Calculations on Sc₄CoCu₂ [Cmmm, no. 65] with DFT-r2SCAN yield a mean Bader basin volume (Sc) of 13.0 Å³, a mean Bader basin volume (Co) of 26.3 Å³ and a mean Bader basin volume (Cu) of 25.3 Å³.
With r2SCAN+U, we obtain for Na₆Ni₃MnSb₂O₁₂ [P2, no. 3] a mean Bader basin volume (Na) of 7.7 Å³, a mean Bader basin volume (Ni) of 9.3 Å³, a mean Bader basin volume (Mn) of 9.8 Å³, a mean Bader basin volume (Sb) of 9.1 Å³ and a mean Bader basin volume (O) of 13.6 Å³.
Calculations on Sr₂Au₆Al [Fm-3m, no. 225] with DFT-r2SCAN yield a mean Bader basin volume (Sr) of 17.8 Å³, a mean Bader basin volume (Au) of 26.4 Å³ and a mean Bader basin volume (Al) of 6.1 Å³.
Calculations on Y₂RuGa₃ [R-3m, no. 166] with DFT-r2SCAN yield a mean Bader basin volume (Y) of 15.8 Å³, a mean Bader basin volume (Ru) of 22.4 Å³ and a mean Bader basin volume (Ga) of 19.1 Å³.
With r2SCAN+rVV10, we obtain for C₂₂H₂₂CoN₈O₆S₂ [P-1, no. 2] a mean Bader basin volume (Co) of 9.5 Å³, a mean Bader basin volume (C) of 11.0 Å³, a mean Bader basin volume (O) of 16.6 Å³, a mean Bader basin volume (N) of 14.1 Å³, a mean Bader basin volume (H) of 5.4 Å³ and a mean Bader basin volume (S) of 5.0 Å³.
Calculations on KNaTl2Cl8 [I-4] with r2SCAN+rVV10 yield a mean Bader basin volume (K) of 19.6 Å³, a mean Bader basin volume (Na) of 10.1 Å³, a mean Bader basin volume (Tl) of 20.1 Å³ and a mean Bader basin volume (Cl) of 32.2 Å³.
With r2SCAN+rVV10, we obtain for Ba2MgP2 [Ibam] a mean Bader basin volume (Ba) of 29.5 Å³, a mean Bader basin volume (Mg) of 6.4 Å³ and a mean Bader basin volume (P) of 41.6 Å³.
With DFT-r2SCAN, we obtain for Ca4InGeN2 [Amm2] a mean Bader basin volume (Ca) of 14.1 Å³, a mean Bader basin volume (In) of 34.3 Å³, a mean Bader basin volume (Ge) of 34.7 Å³ and a mean Bader basin volume (N) of 20.1 Å³.
With DFT-r2SCAN, we obtain for Mg₂Rh [Cmcm, no. 63] a mean Bader basin volume (Mg) of 6.2 Å³ and a mean Bader basin volume (Rh) of 36.5 Å³.
Calculations on Sc2Rh5Te [Pbam] with DFT-r2SCAN yield a mean Bader basin volume (Sc) of 9.5 Å³, a mean Bader basin volume (Rh) of 17.4 Å³ and a mean Bader basin volume (Te) of 18.6 Å³.
Calculations on TlSnBrF₂ [P2₁/m, no. 11] with r2SCAN+rVV10 yield a mean Bader basin volume (Tl) of 28.7 Å³, a mean Bader basin volume (Sn) of 24.3 Å³, a mean Bader basin volume (Br) of 37.2 Å³ and a mean Bader basin volume (F) of 14.7 Å³.
With r2SCAN+rVV10, we obtain for Ca₅Sb₂P [Pnma, no. 62] a mean Bader basin volume (Ca) of 15.8 Å³, a mean Bader basin volume (Sb) of 51.3 Å³ and a mean Bader basin volume (P) of 41.3 Å³.